First-principles data

LAK with a full core hole on r2SCAN geometries gives an O atom (neighbours Ga at 1.86 Å (which has 4 O), Ga at 1.87 Å (4 O), In at 2.17 Å (6 O)) in amorphous In-Ga-Zn oxide (In:Ga:Zn = 2:2:1) (defect-free, quenched sample 8, 1 eV broadening, energy scale calibrated to ZnO's measured peak) (remark: such values missed their lab check; a learned potential made the glass) a X-ray absorption onset E_onset at the O K edge (0.25 Mb criterion) of 532.25 eV, a spectral centroid Ec of the oxygen K-edge absorption in the range 528 to 548 eV of 538.57 eV, an E_peak (O K-edge XAS, peak 1 of 2) of 535.6 eV and a hν at the 2nd of 2 O K-edge absorption maxima of 538.8 eV.
r2SCAN+rVV10 gives the reaction H* + H* → H2(g) (recombinative desorption; both atoms leave one Si atom) with both atoms from the first of two neighbouring top atoms that aren't dimerised (SiH-H and SiH-H) on H-terminated Si(001)-(2×1) under −1.5% in-plane strain (A = 2.29 nm² per surface cell) (remark: not checked against measurements; includes a rearrangement after desorption) a desorption energy of the gaseous product of -0.23 eV.